* zinc platinocyanide [P4_2/mcm, no. 132]: r2SCAN optical dielectric constant 2.68, lattice contribution to the static dielectric constant 0.73, RI 1.64, double refraction 0.134, sub-gap reflectivity R 0.058, αe 16.5 Å³ per formula unit
* Na2WTe4O12 [C2/c], at 300 K: r2SCAN wavenumber below which modes carry 50% of the heat in a polycrystal with 100 nm grains 43 cm^-1, wavenumber below which modes carry 90% of the heat in a polycrystal with 100 nm grains 295 cm^-1